First-principles data

r2SCAN run on PdNiCu4(110) slab [P4/mmm], 9.4-Å-thick slab finished: surface energy γ = 1.81 J/m²